DFT results

The reaction MoF6 → MoF4* + F* + F* at a full inhibitor layer of (dimethylamino)trimethylsilane (bound by SiMe3(NMe2) → SiC5H14N* + ½ H2; 2.0 per nm²), less one molecule per cell, on bare Mo(110) surface (1.54 nm² cell) was studied in r2SCAN+rVV10 (remark: not checked against measurements; other bonds change too), where its reaction energy (from the separated reactants to the adsorbed products) equals -5.93 eV. Within rev-vdW-DF2//r2SCAN+rVV10, the reaction C11H19O2* + H2O → Hthd + OH* at a full inhibitor layer of 2,2,6,6-tetramethyl-3,5-heptanedione (enol) (bound by Hthd + OH* → C11H19O2* + H2O; 1.7 per nm²) on amorphous HfO2 with 6.7 OH per nm² (1.19 nm² cell) (remark: r2SCAN+rVV10 missed its lab check on layers' densities and losses; one patch of a glass that a learned potential made) is found to have a reaction energy (from the separated reactants to the adsorbed products) of 0.75 eV, a reaction energy (from the separated reactants to the separated products) of 0.99 eV and a desorption energy of the gaseous product of 0.24 eV. The reaction Mo(cht)(CO)3 → Mo(cht)(CO)2* + CO* (and then CO leaves to the gas; Mo(cht)(CO)3 = tricarbonyl(cycloheptatriene)molybdenum) at a full inhibitor layer of ethanol (bound by EtOH → C2H5O* + ½ H2; 6.7 per nm²) on bare (100) face of TiN (1.78 nm² cell) was studied in r2SCAN+rVV10 (remark: not checked against measurements), where its reaction energy (from the separated reactants to the adsorbed products) equals 1.21 eV and its reaction energy (from the separated reactants to the separated products) equals 1.52 eV. The reaction Ru(EtCp)2 → Ru(EtCp)* + EtCp* (Ru(EtCp)2 = bis(ethylcyclopentadienyl)ruthenium) at a full inhibitor layer of 1-hexene (bound by BuCHCH2 → C6H11* + ½ H2; 2.7 per nm²), less one molecule per cell, on bare Cu(111) (1.48 nm² cell) was studied in rev-vdW-DF2//r2SCAN+rVV10 (remark: not checked against measurements; the inhibitors move aside, over an unknown barrier), where its reaction energy (from the separated reactants to the adsorbed products) equals 0.94 eV. The reaction Cl* + RuO4 → RuO4Cl* (bound by one of its O in the place of that Cl) on α-cristobalite SiO<sub>2</sub>(101) slab terminated with chlorine at 4.9 atoms/nm² (1.63 nm² cell) was studied in r2SCAN+rVV10 (remark: not checked against measurements), where its reaction energy (from the separated reactants to the adsorbed products) equals 0.22 eV. Within rev-vdW-DF2//r2SCAN+rVV10, the reaction [C4H9S]* + Ru(tmm)(CO)3 → [C4H9S]Ru(tmm)(CO)2* + CO (Ru(tmm)(CO)3 = tricarbonyl(trimethylenemethane)ruthenium) at a full inhibitor layer of butanethiol (bound by BuSH + NH2* → C4H9S* + NH3; 3.4 per nm²) on NH<sub>2</sub>/H-terminated Si(100)-(2×1) (one of each per dimer, all NH<sub>2</sub> on the same side of the dimer row) (1.18 nm² cell) (remark: not checked against measurements) is found to have a reaction energy (from the separated reactants to the adsorbed products) of 0.89 eV and a reaction energy (from the separated reactants to the separated products) of 0.90 eV. The reaction Ru(EtCp)2 → C14H17Ru* + H* (by C-H scission; Ru(EtCp)2 = bis(ethylcyclopentadienyl)ruthenium) at a full inhibitor layer of butyl(dimethylamino)dimethylsilane (bound by SiMe2(nBu)(NMe2) → SiC8H20N* + ½ H2; 1.9 per nm²), less one molecule per cell, on bare Ru(0001) surface (1.57 nm² cell) was studied in optB88-vdW//r2SCAN+rVV10 (remark: not checked against measurements; the inhibitors move aside, over an unknown barrier), where its reaction energy (from the separated reactants to the adsorbed products) equals -2.57 eV.